Calculated properties

DFT-PBEsol run on Cu2SnGeO6 (Pmm2) (remark: not the ground state) finished: net magnetic moment μ = 0.20 μ_B/atom
BLYP+U+SOC run on NiZrF6 (Fm-3m) finished: net magnetic moment μ = 0.25 μ_B/atom
vdW-DF-cx run on VCuPd2 (I-4m2) finished: net magnetic moment μ = 0.30 μ_B/atom
HISS run on BaCoS2O8 (C2/m) finished: net magnetic moment μ = 0.25 μ_B/atom